ScZr2Al [P4/mmm], hafnium incorporated on the zirconium sublattice, substitution level 1/16 by HSE06 => density of states within about 0.4 eV of the Fermi level 0.812 states/eV per atom
Sc3Ge4 [Cmcm], neutral Ge vacancy (next to 2 Ge and 7 Sc), 42-atom cell by r2SCAN => density of states within about 0.4 eV of the Fermi level 0.393 states/eV per atom
Ru2GeSn [P4/mmm], neutral germanium vacancy, 32 atoms per supercell by r2SCAN => density of states within about 0.4 eV of the Fermi level 0.338 states/eV per atom
LaHf2Zn9 [R-3m], neutral Hf vacancy, 36-atom cell by r²SCAN+D3(BJ)-ATM => density of states within about 0.4 eV of the Fermi level 0.524 states/eV per atom